First-principles data

Compound	Case	Theory	Remark	Result
bixbyite yttrium oxide	Si-on-Y substitution neighboring a H interstitial, charge 0, C3 symmetry, local vibrational mode: the 2nd highest of 4, a bend or wag of H across its bond to Si, 2-fold degenerate	RPBE at r2SCAN's lattice	the structure may be metastable in r2SCAN	ν_harm 891 cm^-1
germanium	As substitutional neighboring a N substitutional, at the measured lattice, charge 0, C3v symmetry, local vibrational mode: the only one, 2-fold degenerate	RPBE	-	harmonic wavenumber for a supercell of 64 lattice sites with single-k-point sampling 568 cm^-1